Computed values

r2SCAN molecular dynamics predicts that one impact of a neutral 25 eV Ar atom on F-terminated Si(100)-(2×1) (one F per dimer atom) (incident along the normal, aimed at a point 0.1 Å from the middle of the widest gap between the top atoms, on a line that passes 1.89 Å from Si 1.2 Å below the top and 0.15 Å from Si 2.5 Å below the top, slab at 0 K, at the moment of the greatest force on the projectile) (remark: the slab is thin for this impact; one trajectory, not a mean) has a projectile depth below the topmost host atom (negative if above) of 1.12 Å.
r2SCAN with HSE06 band edges gives interstitial C in alpha-Si3N4 [P31c] (remark: a lower state may be missing; a charge may not be stable; the carriers may be the host's own; a further charge may be stable) a highest thermodynamically stable charge state of 4 e.
LDA gives wurtzite Al0.83Sc0.17N with Y on 2.08% of the cation sites (stress-free, one quasi-random Al39Sc8YN48 cell, lowest unconstrained path found for polarization reversal in 48 formula units) (remark: not checked against measurements) a ferroelectric switching barrier of 75.8 meV per formula unit.
r2SCAN-D4/SMD//B3LYP-D4 with no outer waters gives the aqueous equilibrium [Mn(NH3)4(H2O)2]²⁺ + NH3 ⇌ [Mn(NH3)5(H2O)]²⁺ + H2O (remark: the same calculation in ωB97M-V/SMD missed its lab check; the method's mean absolute error on like measurements is 8.8 log units) a log stability constant (log₁₀ K) at 25 °C of 2.4.
rev-vdW-DF2//r2SCAN+rVV10 predicts that RuCp2 adsorbed on bare rutile TiO2(110) (molecularly adsorbed at 0.87 per nm²) (remark: not checked against measurements; depends on the slab's thickness) has an E$_{ad}$ (negative values indicate attraction to the surface) of -0.70 eV.
PBE0-D3(BJ)//ωB97X-D3(BJ) gives the gas-phase dissociative electron attachment e⁻ + WO2(OH)(OtBu) → WO2(OH)⁻ + OtBu (remark: not checked against measurements) a thermodynamic threshold energy at 0 K of 2.71 eV.
LAK ΔSCF on r2SCAN geometries predicts that a Ga atom (neighbours O at 1.75, 1.77 and 1.79 Å; nearest metal Zn at 3.19 Å; 2.48 Å from the defect) at an O vacancy (charge +2; the missing O was bonded to 2 In and 1 Ga; nearest metals In at 2.4 Å, Ga at 2.5 Å, In at 2.6 Å, Ga at 3.2 Å and In at 3.4 Å) in low-density a-InGaZnO$_4$ (ρ = 5.24 g/cm³) (remark: not checked against measurements; a learned potential made the glass; without the cell's charged background, about 0.2 eV higher per unit of positive charge) has a Ga 2p binding energy relative to the average for gallium in the defect-free film of 1.60 eV.
r2SCAN+rVV10 predicts that a TiO$_2$/SiO$_2$ superlattice (rutile phase, (100) stacking) (P2/m phase, 5/1 stacking of cation planes, no applied stress, in the undistorted rutile frame) (remark: not checked against measurements) has a unit cell parameter a of 4.544 Å, a unit cell parameter b of 4.504 Å, a c of 2.904 Å, a volume per formula unit of 29.71 Å^3 and a maximum lattice angle deviation from 90° of 0.4 deg.